Computed values

SnSSe, sheet, +1.2% biaxial strain in its plane by rev-vdW-DF2 (remark: without LO-TO splitting) → maximum zone-center phonon frequency (no LO-TO splitting) 304 cm^-1
NaSc₂AgO₄ in C2/m, #12 by SevenNet-0 (machine-learned potential) (remark: without LO-TO splitting) → maximum zone-center phonon frequency (no LO-TO splitting) 514 cm^-1